With LDA, we obtain for WAuNi2 (I-4m2) a volume of 12.9 Å³ per atom.